Simulation summary

| Compound | Space group | System | Theory | Remark | Result |
|---|---|---|---|---|---|
| hydroxylated monoclinic HfO2(-111), with 2.3 terminal OH and 2.3 bridging OH per nm² | - | band of the torsion of OH bonded to Hf (mixed with the Hf-O stretch of OH bonded to Hf; one mode per cell) at the reacting site before the step O-H* + SiMe3Cl → O-SiMe3* + HCl, 1.3 nm² cell | r²SCAN+rVV10 | such values missed their lab check in r2SCAN+rVV10 | harmonic wavenumber 533 cm-1 |
| α-quartz SiO2 | P3221, No. 154 | carbon atom occupying a silicon lattice site (C_Si), charge +1, C1 symmetry, local vibrational mode: the 2nd highest of 2 | RPBE at r²SCAN's lattice | its lab check passed, but had no case like this | harmonic wavenumber 1444 cm-1 |
| β-Si3N4(0001) with 6.0 NH2/nm² and 6.0 NH/nm² | - | band of the C-H stretch of CH3 bonded to N (the 3rd highest in wavenumber of 4 such; one mode per cell) at the reacting site after the step N-H* + Hf(NEtMe)4 → N-Hf(NEtMe)3* + HNEtMe, in-plane cell area of 1.5 nm² | r²SCAN+rVV10 | such values missed their lab check in r2SCAN+rVV10; the product may have lower forms | harmonic wavenumber 2986 cm-1; anharmonic wavenumber (Morse estimate) 2847 cm-1; harmonic wavenumber with D in place of H 2202 cm-1 |
| clean Ru(0001) | - | band of the Ru-O stretch of O bonded to Mo and Ru (one mode per cell) at the reacting site after the step MoOCl4 → MoOCl3* + Cl*, in-plane cell area of 1.0 nm² | rev-vdW-DF2 | such values missed their lab check in r2SCAN+rVV10; the product may have lower forms | harmonic wavenumber 379 cm-1 |
| hydroxylated α-Al2O3(0001), with 15.3 bridging OH per nm² | - | band of the bend of OH bonded to two Al and Hf (the 3rd highest in wavenumber of 3 such; one mode per cell) at the reacting site after the step O-H* + O-HfCl3* → (O)2HfCl2* + HCl (earlier: HfCl4 binds at O-H and loses Cl as HCl), 1.4 nm² cell | DFT (PBEsol) | such values missed their lab check in r2SCAN+rVV10; the product may have lower forms | harmonic wavenumber 739 cm-1 |
| HfZrO4 | Pc, No. 7 | defect pair of the hydrogen interstitial and a carbon atom occupying an oxygen lattice site (H_i–C_O), polar orthorhombic phase, Hf and Zr in alternate (001) planes, charge -3, at a 4-fold site of O, C1 symmetry, local vibrational mode: the highest of 4 | PBEsol at r²SCAN's lattice | the structure may be metastable in r2SCAN | harmonic wavenumber 1460 cm-1 |
| diamond-cubic Ge | Fd-3m, No. 227 | defect pair of the hydrogen interstitial and a boron substitutional (H_i–B_Ge), at the measured lattice, charge 0, C3v symmetry, local vibrational mode: the highest of 4, mainly a stretch of B-H | RPBE | rough, as the stretch pulls hard on its neighbours | harmonic wavenumber (64-site cell, one k-point) 1966 cm-1 |
| otherwise H-covered Si(110) | - | band of the antisymmetric Ge-H stretch of GeH3 bonded to Si (one mode per cell) at the reacting site before the step GeH3* → GeH* + H2(g) (at two bonded surface atoms (Si-GeH3 and Si-H)), 1.3 nm² cell | DFT (PBEsol) | - | harmonic wavenumber 2070 cm-1 |
| gaseous SiFCl2⁻ | - | singlet, anion of: dichlorofluorosilyl radical | ωB97X-D3(BJ) | - | harmonic wavenumber (mode 1 of 6 in ascending order) 154 cm-1; harmonic wavenumber (mode 2 of 6 in ascending order) 214 cm-1; harmonic wavenumber (mode 3 of 6 in ascending order) 265 cm-1; harmonic wavenumber (mode 4 of 6 in ascending order) 381 cm-1; harmonic wavenumber (mode 5 of 6 in ascending order) 425 cm-1; harmonic wavenumber (mode 6 of 6 in ascending order) 742 cm-1 |
| Si2N2O | Cmc21 | vacancy of O next to interstitial H, charge -1, C1 symmetry, local vibrational mode: the 2nd highest of 2, in a phonon gap | DFT (r2SCAN) | its lab check passed, but had no case like this | harmonic wavenumber 818 cm-1; harmonic wavenumber (¹⁵N in place of ¹⁴N at a nearby N) 809 cm-1 |
| AlN(10-10) passivated with one OH group on every outermost Al and one H atom on every outermost N | - | band of the N-H stretch of weakly hydrogen-bonded NH bonded to three Al (6 modes per cell), in-plane cell area of 0.9 nm² | DFT (PBEsol) | - | harmonic wavenumber (intensity-weighted mean) 3208 cm-1 |
| 4H-SiC | P63mc, No. 186 | defect pair of the hydrogen interstitial and a carbon monovacancy (H_i–V_C), 4H polytype, charge 0, Cs symmetry, local vibrational mode: the highest of 2, mainly a stretch of Si-H | HSE06 at r²SCAN's lattice | rough, as the stretch pulls hard on its neighbours | harmonic wavenumber (96-site cell, one k-point) 1332 cm-1 |
| gaseous ReF2⁺ | - | quintet, cation of: rhenium difluoride | ωB97X-D3(BJ) | - | harmonic wavenumber (mode 1 of 3 in ascending order) 153 cm-1; harmonic wavenumber (mode 2 of 3 in ascending order) 781 cm-1; harmonic wavenumber (mode 3 of 3 in ascending order) 787 cm-1 |
| gaseous TaHF2⁻ | - | doublet, anion of: difluorohydridotantalum | ωB97X-D3(BJ) | - | harmonic wavenumber (mode 1 of 6 in ascending order) 101 cm-1; harmonic wavenumber (mode 2 of 6 in ascending order) 224 cm-1; harmonic wavenumber (mode 3 of 6 in ascending order) 392 cm-1; harmonic wavenumber (mode 4 of 6 in ascending order) 592 cm-1; harmonic wavenumber (mode 5 of 6 in ascending order) 609 cm-1; harmonic wavenumber (mode 6 of 6 in ascending order) 1693 cm-1 |
| monoclinic ZrO2 | - | defect pair of the hydrogen interstitial and a chlorine atom occupying an oxygen lattice site (H_i–Cl_O), charge +2, at a 3-fold site of O, C1 symmetry, local vibrational mode: the 2nd highest of 2, a bend or wag of H across its bond to O | HSE06 at r²SCAN's lattice | - | harmonic wavenumber 918 cm-1 |
| bare Cu(111) | - | band of the bend of CH bonded to two C (mixed with the bend of CH bonded to two C and Cu; the 6th highest in wavenumber of 8 such; one mode per cell) at the reacting site after the step aniline → NHPh* + H* (aniline dissociates at a bond to H), 0.9 nm² cell | rev-vdW-DF2 | such values missed their lab check in r2SCAN+rVV10; the product may have lower forms | harmonic wavenumber 853 cm-1 |
| gaseous TeOF2⁺ | - | doublet, cation of: difluorooxotellurium | ωB97X-D3(BJ) | - | harmonic wavenumber (mode 1 of 6 in ascending order) 189 cm-1; harmonic wavenumber (mode 2 of 6 in ascending order) 230 cm-1; harmonic wavenumber (mode 3 of 6 in ascending order) 260 cm-1; harmonic wavenumber (mode 4 of 6 in ascending order) 706 cm-1; harmonic wavenumber (mode 5 of 6 in ascending order) 749 cm-1; harmonic wavenumber (mode 6 of 6 in ascending order) 761 cm-1 |
| anatase TiO2 | - | defect pair of the hydrogen interstitial and the hydrogen interstitial (H_i–H_i), charge +2, C2h symmetry, local vibrational mode: the 2nd highest of 4, shared by the defect's H and H | RPBE at r²SCAN's lattice | - | harmonic wavenumber 3505 cm-1 |
| rock-salt MgO | - | defect pair of the hydrogen interstitial and the hydrogen interstitial (H_i–H_i), charge 0, C3v symmetry, local vibrational mode: the 3rd highest of 4, mainly a rattling of the whole H2 molecule, 2-fold degenerate | DFT (r2SCAN) | the structure may be metastable in r2SCAN; the structure changed as it relaxed | harmonic wavenumber 1147 cm-1; harmonic wavenumber (78-site cell, one k-point) 1155 cm-1; harmonic wavenumber (D in place of H at both of the defect's H) 851 cm-1 |
| gaseous CBr2I⁺ | - | singlet, cation of: dibromoiodomethyl radical | ωB97X-D3(BJ) | - | harmonic wavenumber (mode 1 of 6 in ascending order) 151 cm-1; harmonic wavenumber (mode 2 of 6 in ascending order) 166 cm-1; harmonic wavenumber (mode 3 of 6 in ascending order) 302 cm-1; harmonic wavenumber (mode 4 of 6 in ascending order) 412 cm-1; harmonic wavenumber (mode 5 of 6 in ascending order) 880 cm-1; harmonic wavenumber (mode 6 of 6 in ascending order) 914 cm-1 |
| GaN(10-10), with one F on each top Ga and one H on each top N | - | band of the bend of NH bonded to three Ga (12 modes per cell), in-plane cell area of 1.0 nm² | DFT (PBEsol) | - | harmonic wavenumber (intensity-weighted mean) 960 cm-1 |
| gaseous InHI | - | name: hydridoiodoindium | ωB97X-D3(BJ) | - | harmonic wavenumber (mode 1 of 3 in ascending order) 211 cm-1; harmonic wavenumber (mode 2 of 3 in ascending order) 430 cm-1; harmonic wavenumber (mode 3 of 3 in ascending order) 1636 cm-1 |
| clean Si0.25Ge0.75(001)-2×1 | - | band of the symmetric Si-Cl stretch of Cl bonded to Si (mixed with the Si-Si stretch of SiH bonded to two Cl and Si; one mode per cell) at the reacting site after the step SiH2Cl2(g) → SiHCl2* + H* (at the two atoms of one dimer (bare Si and bare Si)), 2.5 nm² cell | rev-vdW-DF2 | the product may have lower forms | harmonic wavenumber 511 cm-1 |
| gaseous H2CN⁻ | - | singlet, anion of: methaniminyl radical | ωB97X-D3(BJ) | - | harmonic wavenumber (mode 1 of 6 in ascending order) 1014 cm-1; harmonic wavenumber (mode 2 of 6 in ascending order) 1160 cm-1; harmonic wavenumber (mode 3 of 6 in ascending order) 1497 cm-1; harmonic wavenumber (mode 4 of 6 in ascending order) 1698 cm-1; harmonic wavenumber (mode 5 of 6 in ascending order) 2321 cm-1; harmonic wavenumber (mode 6 of 6 in ascending order) 2557 cm-1 |
| C | Fd-3m, No. 227 | defect pair of a native carbon interstitial and a native carbon interstitial (C_i–C_i), charge +1, C2h symmetry, local vibrational mode: the highest of 5 found about its light atoms, shared by the defect's C and C | RPBE at r²SCAN's lattice | the defect has a further local mode, which wasn't calculated | harmonic wavenumber 1945 cm-1 |
| gaseous PbOF | - | name: fluorooxolead | ωB97X-D3(BJ) | - | harmonic wavenumber (mode 1 of 3 in ascending order) 149 cm-1; harmonic wavenumber (mode 2 of 3 in ascending order) 526 cm-1; harmonic wavenumber (mode 3 of 3 in ascending order) 546 cm-1 |
| hydroxylated bixbyite In2O3(111) slab carrying 3.4 bridge-bonded OH per nm² | - | band of the O-H stretch of OH bonded to two In (one mode per cell) at the reacting site before the step O-H* + SiMe3(NMe2) → O-SiMe3* + HNMe2, in-plane cell area of 1.8 nm² | rev-vdW-DF2 | such values missed their lab check in r2SCAN+rVV10 | harmonic wavenumber 3669 cm-1 |
| zircon-type HfSiO4 | - | defect pair of the hydrogen interstitial and the hydrogen interstitial (H_i–H_i), charge -2, C2 symmetry, local vibrational mode: the 4th highest of 4, shared by the defect's H and H | DFT (r2SCAN) | - | harmonic wavenumber 1385 cm-1 |
| Si0.5Ge0.5(100)-(2×1), with one H on each dimer atom | - | band of the bend of SiH bonded to two Ge and Si (mixed with the bend of SiH bonded to three Ge; 5 modes per cell), 1.2 nm² cell | rev-vdW-DF2 | one random arrangement of the alloy | harmonic wavenumber (intensity-weighted mean) 586 cm-1 |
| H2S-covered zinc-blende ZnS(110) (one molecule per topmost Zn, degree of dissociation into SH and H equal to 1/3) | - | band of the wag of SH2 bonded to Zn (the lower in wavenumber of 2 such; 3 modes per cell), in-plane cell area of 1.2 nm² | rev-vdW-DF2 | - | harmonic wavenumber (intensity-weighted mean) 510 cm-1 |
| wurtzite ZnO | P63mc | Ag on Zn's site next to interstitial H, charge 0, Cs symmetry, local vibrational mode: the highest of 4, mainly a stretch of O-H | DFT (r2SCAN) | - | harmonic wavenumber 3376 cm-1; harmonic wavenumber (D in place of the defect's H) 2455 cm-1; harmonic wavenumber (¹⁸O in place of ¹⁶O at an O 0.98 Å from the defect's H) 3365 cm-1 |